First-principles data

formula; symmetry; case; method; result; experiment
NiCr2ZrO6; Pna21; -; r²SCAN+U; V/N 10.5 Å^3/atom; -
Ba3MgTe4; P21/m; -; DFT (r2SCAN); V/N 39.6 Å^3/atom; -
Cs6MgTl6Sn6; R-3; -; DFT (r2SCAN); net magnetization 0.00 μB per atom; -
RbBeSb; P-6m2; -; DFT (r2SCAN); "mass per unit volume 4.02 g/cm3; energy above the convex hull of competing phases 52 meV/atom; cohesive energy of the solid 2.70 eV atom⁻¹"; -
quartz-type germania; -; -; DFT (r2SCAN); formation energy from the elements -1.76 eV atom⁻¹; formation enthalpy = -131.7 kcal/mol (quartz type)
Hf4VC3As2; P-3m1; (10-10) surface; DFT (PBEsol); surface formation energy 2.35 J/m2; -
ZnSbCl7; C2/m; -; r²SCAN+rVV10; "mass per unit volume 2.86 g/cm3; energy above the convex hull of competing phases 22 meV/atom; cohesive energy of the solid 2.58 eV atom⁻¹"; -
ScHfGe2N5; P-1; -; DFT (r2SCAN); net magnetization 0.00 μB per atom; -
sulfur; R-3; -; rev-vdW-DF2; theoretical E_gap 1.97 eV; S (Fddd): band gap = 2.65 eV (direct)
ruthenium(IV) oxide; Pbcn; (221) surface; DFT (r2SCAN); WF 5.47 eV; RuO2 (tetragonal, P42/mnm): work function = 5.2 eV
K2Ba2SCl4; P21/m; -; DFT (r2SCAN); V/N 32.0 Å^3/atom; -
LiSrP; P63/mmc; -; an optimally tuned hybrid (PBE-based, with a spin-orbit correction); theoretical E_g,dir − E_g,fund (OT hybrid functional) 0.10 eV; -